PBEsol on r²SCAN+rVV10 geometries gives Hf-substituted Ruddlesden-Popper Sr5Ti4O13 (1 Hf on Ti sites per 2 f.u.) (stress-free cell, C2, ideal RP setting with a ≤ b) (remark: not checked against measurements) a site-averaged aa component of the Sr Born effective charge tensor of 2.46 e, a mean Born effective charge Z*_bb of Sr of 2.46 e, an avg. Sr Born effective charge (BEC, cc component) of 2.67 e, a site-averaged aa component of the Ti Born effective charge tensor of 7.02 e, a mean Born effective charge Z*_bb of Ti of 7.01 e and an avg. Ti Born effective charge (BEC, cc component) of 6.26 e.